Simulation summary

Formula & Symmetry & System & Functional & Remark & Average volume per atom [Å³/atom] \\
\hline
TaMo2N3 & Amm2 & - & HSE12s & - & 10.1 \\
InAl2BP4 & P3m1 & - & GGA-PBEsol & - & 19.3 \\
RuNi3Si8 & Pm-3m & +2.4% biaxial strain in the (001) plane & GGA-PBEsol & - & 13.7 \\
AlGaAsSb & Cc & - & HSE & - & 25.9 \\
SrIn2I4 & C2/m & - & PET-OMat-S+D3(BJ) (machine-learned potential) & - & 41.2 \\
Cu2CdSnSSe3 & Cm & under uniaxial strain of +1% in the [010] direction & MACE-MPA-0 (machine-learned potential) & - & 24.5 \\
ZrTaW8 & P-1 & - & EAM (force field) & - & 16.5 \\
Zr4PtAu & P4/mmm & - & EAM (force field) & doubtful: it relaxed to a cell whose proportions differ from the given one's by over 8% & 21.6 \\
RbKTe & P4/nmm & - & SevenNet-0 (machine-learned potential) & - & 45.8 \\
V4Se4Br3Cl & Cm & - & rVV10 & - & 23.1 \\
Y2H2SeS3 & Pm & under uniaxial strain of -0.75% in the [010] direction & rVV10 & - & 22.1 \\
MgLaScCd & F-43m & under uniaxial strain of +2% in the [100] direction & SevenNet-0 (machine-learned potential) & - & 26.7 \\